First-principles data

At the transition-state theory on ωB97M-V//r²SCAN+rVV10 level, the reaction O-[C3H9Si]* + Hf(MeCp)2Me(OMe) → O-Hf(MeCp)2(OMe)* + [C3H9Si]Me (Hf(MeCp)2Me(OMe) = methoxo(methyl)bis(methylcyclopentadienyl)hafnium) at a full inhibitor layer of (dimethylamino)trimethylsilane (bound by SiMe3(NMe2) + H* → SiC3H9* + C2H7N; 2.5 per nm²), less one molecule per cell, on amorphous HfO2 with 6.7 OH per nm² (1.19 nm² cell, gas at 10 Pa) (remark: not checked against measurements; an unconfirmed saddle; one patch of a glass that a learned potential made; with estimated vibrations) shows a lg(r$_{net}$ / s⁻¹) per site, competing pathways excluded, T = 150 °C of -27.4, a lg(r$_{net}$ / s⁻¹) per site, competing pathways excluded, T = 250 °C of -22.9 and a lg(r$_{net}$ / s⁻¹) per site, competing pathways excluded, T = 350 °C of -20.1. According to transition-state theory on r²SCAN+rVV10, the reaction O-H* + Ta(NMe2)5 → O-Ta(NMe2)4* + HNMe2 (Ta(NMe2)5 = pentakis(dimethylamido)tantalum) on methylated a-SiO$_2$ representing SiOCH, with surface densities of 2.8 nm⁻² for Si-CH$_3$ and 1.4 nm⁻² for OH (in-plane cell area 1.45 nm², pressure of the gas 10 Pa) (remark: this method missed its lab check on sticking probabilities; one patch of a glass that a learned potential made; the slab may have a lower form) has a lg(r$_{net}$ / s⁻¹) per site, competing pathways excluded, T = 150 °C of 4.1, a lg(r$_{net}$ / s⁻¹) per site, competing pathways excluded, T = 250 °C of 4.1, a lg(r$_{net}$ / s⁻¹) per site, competing pathways excluded, T = 350 °C of 4.0 and a lg(r$_{net}$ / s⁻¹) per site, competing pathways excluded, T = 450 °C of 3.7. At the transition-state theory on optB88-vdW//r²SCAN+rVV10 level, the reaction MoOCl4 → MoOCl3* + Cl* on Ru(0001), with a quarter layer of O in hcp hollows (2×2) (1.01 nm² cell, gas at 10 Pa) (remark: r2SCAN+rVV10 missed its lab check on sticking probabilities; an upper limit; no saddle was found) shows a lg(r$_{net}$ / s⁻¹) per site, competing pathways excluded, T = 150 °C of 4.2, a lg(r$_{net}$ / s⁻¹) per site, competing pathways excluded, T = 250 °C of 4.2, a lg(r$_{net}$ / s⁻¹) per site, competing pathways excluded, T = 350 °C of 4.1 and a lg(r$_{net}$ / s⁻¹) per site, competing pathways excluded, T = 450 °C of 4.1. At the transition-state theory on optB88-vdW//r²SCAN+rVV10 level, the reaction MoCl5 → MoCl4* + Cl* at a full inhibitor layer of ethanol (bound by EtOH + OH* → C2H5O* + H2O; 5.4 per nm²), less one molecule per cell, on amorphous Al$_2$O$_3$ with 7.2 OH/nm² (in-plane cell area 1.11 nm², pressure of the gas 10 Pa) (remark: not checked against measurements; a surface atom is drawn up, over an unknown barrier; from a constrained structure, not a true saddle; one patch of a glass that a learned potential made; the product can fall back, so it assumes a further step that takes 1 s; the slab has a lower form; the true top may be higher; with estimated vibrations) shows a lg(r$_{net}$ / s⁻¹) per site, competing pathways excluded, T = 250 °C of -13.3, a lg(r$_{net}$ / s⁻¹) per site, competing pathways excluded, T = 400 °C of -13.2 and a lg(r$_{net}$ / s⁻¹) per site, competing pathways excluded, T = 550 °C of -13.3. According to transition-state theory on optB88-vdW//r²SCAN+rVV10, the reaction Ru(dmbd)(CO)2* + H2 → Ru(dmbd)(CO)2(H2) (which leaves the surface) on Ru(dmbd)(CO)$_2$* on a-TiO$_2$ (4.1 OH per nm²), formed via Ru(dmbd)(CO)$_3$ → Ru(dmbd)(CO)$_2$* + CO (in-plane cell area 1.46 nm², pressure of the gas 10 Pa) (remark: not checked against measurements; one patch of a glass that a learned potential made) has a lg(r$_{net}$ / s⁻¹) per site, competing pathways excluded, T = 150 °C of -1.1, a lg(r$_{net}$ / s⁻¹) per site, competing pathways excluded, T = 250 °C of 0.2, a lg(r$_{net}$ / s⁻¹) per site, competing pathways excluded, T = 350 °C of 0.9 and a lg(r$_{net}$ / s⁻¹) per site, competing pathways excluded, T = 450 °C of 1.4. According to transition-state theory on r²SCAN+rVV10, the reaction O-H* + Hf(NMe2)4 → O-Hf(NMe2)3* + HNMe2 (Hf(NMe2)4 = tetrakis(dimethylamido)hafnium) at a full inhibitor layer of trimethoxy(propyl)silane (bound by Si(nPr)(OMe)3 + H* → SiC5H13O2* + CH4O; 2.0 per nm²) on amorphous WO3 with 4.1 OH per nm² (a model of tungsten's native oxide) (1.46 nm² cell, gas at 10 Pa) (remark: not checked against measurements; from a constrained structure, not a true saddle; its electronic state is in doubt; one patch of a glass that a learned potential made; with estimated vibrations) has a lg(r$_{net}$ / s⁻¹) per site, competing pathways excluded, T = 150 °C of -10.8, a lg(r$_{net}$ / s⁻¹) per site, competing pathways excluded, T = 250 °C of -9.8 and a lg(r$_{net}$ / s⁻¹) per site, competing pathways excluded, T = 350 °C of -9.1. According to transition-state theory on r²SCAN+rVV10, the reaction CoCp2 → C10H9Co* + H* (by C-H scission; CoCp2 = bis(cyclopentadienyl)cobalt) at a full inhibitor layer of acetic acid (bound by AcOH → C2H3O2* + ½ H2; 6.7 per nm²), less one molecule per cell, on pristine Cu(111) (in-plane cell area 1.48 nm², pressure of the gas 10 Pa) (remark: not checked against measurements; assumes that the H is carried off; the inhibitors move aside, over an unknown barrier; with estimated vibrations) has a lg(r$_{net}$ / s⁻¹) per site, competing pathways excluded, T = 150 °C of -13.9, a lg(r$_{net}$ / s⁻¹) per site, competing pathways excluded, T = 250 °C of -11.5 and a lg(r$_{net}$ / s⁻¹) per site, competing pathways excluded, T = 350 °C of -9.8. At the transition-state theory on HSE06-D3(BJ)//r²SCAN+rVV10 level, the reaction [C2H3O2]* + Ru(tmm)(CO)3 → [C2H3O2]Ru(tmm)(CO)2* + CO (Ru(tmm)(CO)3 = tricarbonyl(trimethylenemethane)ruthenium) at a full inhibitor layer of acetic acid (bound by AcOH + NH2* → C2H3O2* + NH3; 4.3 per nm²), less one molecule per cell, on amorphous Si$_3$N$_4$ with 4.3 NH$_2$ and 4.3 NH per 100 Å² of surface (in-plane cell area 1.16 nm², pressure of the gas 10 Pa) (remark: not checked against measurements; an unconfirmed saddle; its edge-sharing tetrahedra may be unusually reactive; one patch of a glass that a learned potential made; the slab has a lower form; with estimated vibrations) shows a lg(r$_{net}$ / s⁻¹) per site, competing pathways excluded, T = 150 °C of -14.0, a lg(r$_{net}$ / s⁻¹) per site, competing pathways excluded, T = 250 °C of -11.3 and a lg(r$_{net}$ / s⁻¹) per site, competing pathways excluded, T = 350 °C of -9.5. According to transition-state theory on r²SCAN+rVV10, the reaction [C4H7O]* + HfCl4 → Cl* + [C4H7O]HfCl3* at a full inhibitor layer of butanal (bound by butanal → C4H7O* + ½ H2; 5.9 per nm²) on pristine Mo(110) (in-plane cell area 1.54 nm², pressure of the gas 10 Pa) (remark: not checked against measurements; a higher saddle may lie on the way; an unconfirmed saddle; the product can fall back, so it assumes a further step that takes 1 s; with estimated vibrations) has a lg(r$_{net}$ / s⁻¹) per site, competing pathways excluded, T = 150 °C of -16.9, a lg(r$_{net}$ / s⁻¹) per site, competing pathways excluded, T = 250 °C of -16.0 and a lg(r$_{net}$ / s⁻¹) per site, competing pathways excluded, T = 350 °C of -15.6. At the transition-state theory on optB88-vdW//r²SCAN+rVV10 level, the reaction AlMe2(OiPr) → AlMe(OiPr)* + Me* (AlMe2(OiPr) = isopropoxodimethylaluminium) on pristine Co(0001) (in-plane cell area 0.84 nm², pressure of the gas 10 Pa) (remark: r2SCAN+rVV10 missed its lab check on sticking probabilities; no saddle was found; the product can fall back, so it assumes a further step that takes 1 s) shows a lg(r$_{net}$ / s⁻¹) per site, competing pathways excluded, T = 150 °C of 4.4, a lg(r$_{net}$ / s⁻¹) per site, competing pathways excluded, T = 250 °C of 3.1, a lg(r$_{net}$ / s⁻¹) per site, competing pathways excluded, T = 350 °C of 0.2 and a lg(r$_{net}$ / s⁻¹) per site, competing pathways excluded, T = 450 °C of -1.9. At the transition-state theory on optB88-vdW//r²SCAN+rVV10 level, the reaction MoCl5 → MoCl4* + Cl* at a full inhibitor layer of pyridine (bound by pyridine → C5H4N* + H*; 3.8 per nm²), less one molecule per cell, on bare C54-phase TiSi$_2$(001) (in-plane cell area 1.57 nm², pressure of the gas 10 Pa) (remark: not checked against measurements; other bonds change too; the inhibitors move aside, over an unknown barrier; the slab has a lower form; with estimated vibrations) shows a lg(r$_{net}$ / s⁻¹) per site, competing pathways excluded, T = 250 °C of 4.1, a lg(r$_{net}$ / s⁻¹) per site, competing pathways excluded, T = 400 °C of 4.1 and a lg(r$_{net}$ / s⁻¹) per site, competing pathways excluded, T = 550 °C of 4.0. At the transition-state theory on r²SCAN+rVV10 level, the reaction [C2H6N]* + Ru(EtCp)(dmpd) → dmpd* + [C2H6N]Ru(EtCp) (Ru(EtCp)(dmpd) = (2,4-dimethylpentadienyl)(ethylcyclopentadienyl)ruthenium) at a full inhibitor layer of bis(dimethylamino)dimethylsilane (bound by SiMe2(NMe2)2 → SiC4H12N* + C2H6N*; 1.1 per nm²) on bare TiN(100) (1.78 nm² cell, gas at 10 Pa) (remark: not checked against measurements; a higher saddle may lie on the way; a structure isn't fully relaxed; an upper limit; assumes that the by-product leaves freely; from a constrained structure, not a true saddle; its electronic state is in doubt; the final products' energy is unknown; the true top may be higher; with estimated vibrations) shows a lg(r$_{net}$ / s⁻¹) per site, competing pathways excluded, T = 150 °C of -37.4, a lg(r$_{net}$ / s⁻¹) per site, competing pathways excluded, T = 250 °C of -30.6 and a lg(r$_{net}$ / s⁻¹) per site, competing pathways excluded, T = 350 °C of -25.9. According to transition-state theory on ωB97M-V//r²SCAN+rVV10, the reaction C5H7O2* + H2O → Hacac + OH* at a full inhibitor layer of acetylacetone (enol) (bound by Hacac + OH* → C5H7O2* + H2O; 3.1 per nm²) on amorphous Ta$_2$O$_5$ with 4.7 OH/nm² (in-plane cell area 1.27 nm², pressure of the gas 10 Pa) (remark: r2SCAN+rVV10 missed its lab check on layers' densities and losses; one patch of a glass that a learned potential made; the loss may only thin the layer; the slab has a lower form; the top comes before the co-reactant splits; with estimated vibrations) has a lg(r$_{net}$ / s⁻¹) per site, competing pathways excluded, T = 150 °C of -6.5, a lg(r$_{net}$ / s⁻¹) per site, competing pathways excluded, T = 250 °C of -3.8, a lg(r$_{net}$ / s⁻¹) per site, competing pathways excluded, T = 350 °C of -2.0 and a lg(r$_{net}$ / s⁻¹) per site, competing pathways excluded, T = 450 °C of -0.7. According to transition-state theory on optB88-vdW//r²SCAN+rVV10, the reaction [S]* + Ru(EtCp)2 → EtCp* + [S]Ru(EtCp)* (Ru(EtCp)2 = bis(ethylcyclopentadienyl)ruthenium) at a full inhibitor layer of butanethiol (bound by BuSH → C4H9* + S* + ½ H2; 2.7 per nm²) on pristine W(110) (in-plane cell area 1.48 nm², pressure of the gas 10 Pa) (remark: not checked against measurements; a product has no bond to the surface, and might desorb; an unconfirmed saddle; the product can fall back, so it assumes a further step that takes 1 s; the separated products may be too high; with estimated vibrations) has a lg(r$_{net}$ / s⁻¹) per site, competing pathways excluded, T = 150 °C of -25.6, a lg(r$_{net}$ / s⁻¹) per site, competing pathways excluded, T = 250 °C of -23.6 and a lg(r$_{net}$ / s⁻¹) per site, competing pathways excluded, T = 350 °C of -22.2. At the transition-state theory on r²SCAN+rVV10 level, the reaction Hf(NMe2)4 → Hf(NMe2)3* + NMe2* (Hf(NMe2)4 = tetrakis(dimethylamido)hafnium) at a full inhibitor layer of 3-hexyne (bound by hexyne → C6H9* + ½ H2; 3.0 per nm²), less one molecule per cell, on pristine Pt(111) (in-plane cell area 1.67 nm², pressure of the gas 10 Pa) (remark: not checked against measurements; an unconfirmed saddle; the product can fall back, so it assumes a further step that takes 1 s; with estimated vibrations) shows a lg(r$_{net}$ / s⁻¹) per site, competing pathways excluded, T = 150 °C of -22.8, a lg(r$_{net}$ / s⁻¹) per site, competing pathways excluded, T = 250 °C of -22.0 and a lg(r$_{net}$ / s⁻¹) per site, competing pathways excluded, T = 350 °C of -21.4. According to transition-state theory on optB88-vdW//r²SCAN+rVV10, the reaction Ge-H* + Si2H6 → Ge-SiH2(SiH3)* + H2 on (2×1)-reconstructed Si$_{0.5}$Ge$_{0.5}$(100) with each dimer atom capped by one H (in-plane cell area 1.22 nm², pressure of the gas 10 Pa) (remark: r2SCAN+rVV10 missed its lab check on sticking probabilities; one random arrangement of the alloy) has a lg(r$_{net}$ / s⁻¹) per site, competing pathways excluded, T = 150 °C of -16.2, a lg(r$_{net}$ / s⁻¹) per site, competing pathways excluded, T = 250 °C of -13.0, a lg(r$_{net}$ / s⁻¹) per site, competing pathways excluded, T = 350 °C of -10.7 and a lg(r$_{net}$ / s⁻¹) per site, competing pathways excluded, T = 450 °C of -9.1.